1. amorphous InGaZnO4, O atom (bonded to 4 Zn; 3.00 Å from the defect) at an O vacancy (charge 0; the missing O was bonded to 2 In, 1 Ga and 1 Zn; nearest metals In at 1.9 Å, Zn at 2.0 Å, Ga at 2.0 Å, In at 2.1 Å and Zn at 3.3 Å): DFT (r2SCAN) (remark: not checked against measurements; a learned potential made the glass; with the core hole its sign may differ) initial-state contribution to the O 1s binding energy shift from the average over O atoms in the defect-free film 0.13 eV, defect-induced initial-state shift in the O 1s binding energy of the same atom 0.02 eV
2. clean (0001) surface of cobalt, Xe atom (no bond to the surface) of reacted XeF2 (split into Xe (with no bond to the surface) and 2 × F (on Co)), coverage 1.19 per nm²: r²SCAN on r²SCAN+rVV10 geometries (remark: other products may be lower) atoms-in-molecules (AIM) charge on Xe in the ground state 0.03 e, final-state partial charge on Xe from Bader analysis, including the charge of the core hole 0.84 e, core-hole-induced increase in the adsorbate's Bader electron count (overestimates CT) 0.25
3. reaction TiCl₄(g) + Si₂H₆(g) → Ti(SiH₃)Cl₃(g) + SiH₃Cl(g): ωB97X-D3(BJ) r(Ti–Cl) of the reacting bond in the first reactant 2.16 Å, Mayer bond order (MBO) of the reactive Ti–Cl bond in the first reactant 1.20, Hirshfeld partial charge on the Ti atom of the first reactant 0.42 e, r_Si–Si (reacting bond, reactant 2) 2.33 Å, Si-Si Mayer bond order (reacting bond, second reactant) 0.95, Hirshfeld charge q(Si) at the reaction centre of the second reactant 0.2 e
4. α-quartz SiO2 (P3221), Al migration by the interstitial mechanism, path: the lowest for long-range travel along one line, charge +3: DFT (r2SCAN) (remark: a rival form or path lies close; not checked against measurements) migration barrier at a hydrostatic volumetric strain of -1.5% 0.178 eV, migration barrier at a hydrostatic volumetric strain of +1.5% 0.206 eV, diffusion barrier at -2% equibiaxial strain in the (001) plane 0.234 eV, diffusion barrier at +2% equibiaxial strain in the (001) plane 0.158 eV, activation energy for migration in the most favorable orientation, uniaxially stressed along [100] to -1% strain 0.181 eV, activation energy for migration in the most favorable orientation, uniaxially stressed along [100] to +1% strain 0.173 eV
5. Si(100)-(2×1), with one H on each dimer atom, etch step (*Si)2(*SiH)SiF + F2(g) → (*Si)2SiF2 + *SiHF (F2 breaking the Si-Si dimer bond), 1.18 nm² cell: rev-vdW-DF2//r²SCAN+rVV10 (remark: not checked against measurements) energy of reaction, separated reactants to product -7.79 eV, reaction energy from the separated reactants to the product, at the best site found -7.84 eV
6. 3C-SiC, O_{C}-V_{Si} complex, 3C polytype, charge -1, spin 1/2, about Cs symmetry, nucleus: Si with 4 C at 1.83 to 1.91 Å, 1.83 Å from the atom with the most spin, mean of 2 alike: r²SCAN on HSE06 geometries (remark: the isotropic part lacks core polarization) Fermi-contact hyperfine coupling a for silicon-29 29.4 MHz, anisotropic part b of the silicon-29 hyperfine interaction (where A∥ = a + 2b) 0.90 MHz
7. B33 HfNi (Cmcm, No. 63), r2SCAN structure, axes a < c < b: hybrid DFT (HSE06) (ρ₀λ)_a, constant mean free path 12.3 ×10⁻¹⁶ Ω m², ρλ along the b axis at constant λ 15.7 ×10⁻¹⁶ Ω m², ρλ along the c axis at constant λ 18.6 ×10⁻¹⁶ Ω m², resistivity times electron mean free path (same λ for all states, from the directional mean of the conductivity) 15.1 ×10⁻¹⁶ Ω m²
8. YRe₄Si₂ (P4₂/mnm, No. 136), r2SCAN structure: LAK + Boltzmann transport with a constant mean free path (remark: the same calculation in r2SCAN missed its lab check; so anisotropic that a polycrystal's value can lie far from the mean) ordinary RH at 295 K (H ∥ a, low-field limit, negative if electron-like) 0.900 ×10⁻¹⁰ m³/C, weak-field ordinary Hall constant at 295 K for a c-axis field (positive if hole-like) 0.575 ×10⁻¹⁰ m³/C, direction-averaged initial slope dρ_H/dB of the ordinary Hall resistivity at 295 K (negative if electron-like) 0.792 ×10⁻¹⁰ m³/C